Simulation summary

MACE-MPA-0 (machine-learned potential) run on Mg2Y2Cu in No. 15, neutral Cu-on-Y antisite (CuY), 30-atom cell, chemical potentials of the pure elements finished: formation enthalpy = 0.88 eV
DFT-PBEsol run on Co7Ga3 in C2/m, (010) surface, 4.0 Å film finished: electronic density of states near the Fermi level (within about 0.2 eV) = 1.329 states/eV per atom, spin polarisation near the Fermi level = -60.34 %, largest atomic spin magnetic moment = 1.792 μB
WC run on AlVO4 in Cmcm, (110) surface, 9.1 Å film finished: CBM depth below vacuum = 6.55 eV
DFT-HSE06 run on TlCdAsBr6 in No. 149, neutral interstitial O (O_i), 27-atom cell, chemical potentials of the pure elements (remark: doubtful: it includes the strain energy of another functional's geometry) finished: formation enthalpy = 0.49 eV
DFT-r2SCAN run on Y3Te2Se in I4/mmm, (110) surface, 8.9 Å film finished: surface energy σ = 0.44 J m-2
DFT-HSE06 run on GaAl2In2BP6 in No. 8 finished: computed bandgap = 1.49 eV
optB88-vdW run on Ir2NiO6 in P42/mnm, (101) surface, 8.0 Å film finished: net magnetic moment μ = 0.06 μB per atom
DFT-HSE06 run on ZrPtSe2Te2 in No. 164, Bi incorporated on the Pt sublattice (BiPt), 1 out of 4 finished: electronic density of states near the Fermi level (within about 0.4 eV) = 0.237 states/eV per atom
DFT-r2SCAN run on Ni2AgCuAl4 in No. 25 finished: atomic volume = 13.4 A^3/atom
DFT-PBEsol run on ScZr3Sn2 in No. 115, Si incorporated on the Sn sublattice (SiSn), 1 out of 8 finished: electronic density of states near the Fermi level (within about 0.4 eV) = 0.875 states/eV per atom
HISS run on V4N in Pm-3m finished: atomic volume = 11.5 A^3/atom
r2SCAN+rVV10 run on YAuO in P4/nmm, (100) surface, 3.8 Å film finished: valence band maximum below the vacuum level = 5.90 eV
DFT-PBEsol run on Ni3Cu(11-20) slab in No. 166, t_film = 3.7 Å finished: surface energy σ = 2.52 J m-2
DFT (LDA) run on Ta3Mo in No. 225, neutral Ta vacancy defect (VTa) (next to 4 Mo and 4 Ta), 32-atom host supercell, Ta-rich regime (remark: doubtful: it includes the strain energy of another functional's geometry) finished: formation enthalpy = 4.33 eV
r2SCAN+rVV10 run on Ni5Zn2As(100) slab in No. 139, t_film = 7.2 Å finished: surface energy σ = 2.06 J m-2
DFT-HSE06 run on Y2IrNi in Fm-3m, neutral Ir vacancy, 32-atom cell finished: electronic density of states near the Fermi level (within about 0.4 eV) = 0.446 states/eV per atom